First-principles data

Task: estimate the r2SCAN result for La2Pt7In12 (P-6, No. 174).
Answer: bulk modulus 106 GPa

Task: estimate the r2SCAN result for CuAg (P4/mmm, No. 123).
Answer: bulk modulus 127 GPa